DFT results

Cu3 P1 S2 Se2 (space group C2, monoclinic) by r2SCAN meta-GGA -> compression modulus 80 GPa